Calculated properties

formula & symmetry & case & theory & defect formation enthalpy ΔH$_{f}$ [eV] \\
\hline
Nb$_{8}$Ir & Fmmm, No. 69 & $\mathrm{Nb_{Ir}}^{×}$, 36-atom cell, Nb-rich & DFT (PBEsol) & -0.23 \\
Pt$_{5}$PdZn$_{2}$ & Pbam, No. 55 & $\mathrm{Zn_{Pt}}^{×}$ (site 3 of 3), 32-atom cell, from the pure elements & r2SCAN+SOC & -0.73 \\